Task: estimate the HSE06 result for Ba₃Nb₂O₁₈P₄ [No. 2].
Answer: calculated E_g (direct) 4.91 eV and calculated band gap in the presence of spin-orbit coupling 4.90 eV

Q: What does r²SCAN+rVV10 give for NaSrIrCl₆ (sodium strontium iridium chloride) [No. 163]?
A: The average Bader charge of Na is 0.89 e, the average Bader charge of Sr is 1.63 e, the average Bader charge of Ir is 1.06 e and the average Bader charge of Cl is -0.60 e.

Task: estimate the r2SCAN result for TiTa3C2As2 [P3m1].
Answer: unscreened free-carrier plasma energy ħω_p 4.32 eV, minimum unscreened ħω_p over polarizations 4.12 eV, lowest bulk plasmon energy 21.77 eV, α_s (opaque sample) 45 %, visible light transmittance of a 10 nm film 24 % and width of the energy range where the principal components of Re ε differ in sign 0.00 eV

Q: What does r²SCAN+rVV10 give for C14H12ClNO2S [P-1]?
A: The C 2p orbital occupancy per atom is 2.7, the mean energy of the filled carbon 2p states measured from the valence band edge is -5.16 eV, the H 1s orbital occupancy per atom is 0.6, the mean energy of the filled hydrogen 1s states measured from the valence band edge is -6.34 eV, the O 2p orbital occupancy per atom is 4.7 and the mean energy of the filled oxygen 2p states measured from the valence band edge is -4.61 eV.

Q: What does r2SCAN give for strontium closo-dodecaborate (SrB₁₂H₁₂) [No. 159]?
A: The incompressibility is 22 GPa.

Q: What does r2SCAN give for Ca2TaNbN4 [P2/m]?
A: The ħω_p is 4.75 eV, the rms electron group velocity at E_F is 5.50 ×10⁵ m/s, the resistivity–mean free path product (ρλ) is 12.6 ×10⁻¹⁶ Ω m², the smallest principal plasma frequency is 3.50 eV, the largest principal plasma frequency is 5.29 eV and the ρλ along the most favorable axis is 10.3 ×10⁻¹⁶ Ω m².

Task: estimate the r2SCAN result for the Fe-Pt compound Fe₃Pt₁₃ [No. 38].
Answer: average Bader charge of Fe 0.90 e and average Bader charge of Pt -0.21 e

Task: estimate the r2SCAN result for Y₆GeSi₂S₃ [No. 12].
Answer: enthalpy of formation -1.62 eV atom⁻¹

Task: estimate the r2SCAN result for Chevrel-phase Mo₆DySe₈.
Answer: shortest Mo–Se distance 2.52 Å and shortest Dy–Se distance 2.80 Å

Task: estimate the r2SCAN result for the Y-Sc-Zn compound Y₃ScZn₂ [No. 26].
Answer: ε_2 at 3 eV excluding the intraband (Drude) term 12 and ε_2 at 5 eV excluding the intraband (Drude) term 5.3

Q: What does r2SCAN give for MgIr₂Si₂ (magnesium iridium silicide) [No. 129]?
A: The incompressibility is 182 GPa.

Task: estimate the r²SCAN+rVV10 result for Re₂Sb₄O₁₃ [No. 2].
Answer: convex hull distance ΔE_hull 41 meV/atom, cohesive energy 4.97 eV atom⁻¹, ρ 6.00 g/cc and spin-orbit-corrected formation energy per atom -1.579 eV atom⁻¹